First-principles data

- In2SnO5 (space group Cmcm): HSE06 calculated least direct gap 3.09 eV, calculated band gap with spin-orbit coupling 2.98 eV, density 6.32 g/cm³, energy above competing phases 42 meV/atom
- Al3SbTe2Se (space group Pc): HSE06 calculated least direct gap 2.42 eV, calculated band gap with spin-orbit coupling 2.19 eV
- KGaSe2 (space group I4/mcm): HSE06 calculated least direct gap 3.31 eV, calculated band gap with spin-orbit coupling 2.96 eV, density 4.12 g/cm³, energy above competing phases 35 meV/atom
- CsRbC2O4 (space group P21/c): HSE06 calculated least direct gap 6.02 eV, calculated band gap with spin-orbit coupling 5.97 eV